1. Mo2 N3 W1 (space group No. 187): MACE-MPA-0 (machine-learned potential) (remark: without LO-TO splitting) highest optical phonon frequency at Γ 643 cm^-1